1. tantalum on the hafnium site near the interface of a-HfO2 on a-SiO2, 0.1 Å into the amorphous HfO2 from interface 2, at a site bonded to 7 O: HISS (remark: one site in one model; includes a wider rearrangement of the stack; not converged with the cell's size; the same calculation in HSE06 missed its lab check) -1/-3 trap level above the valence band edge of amorphous HfO2 5.29 eV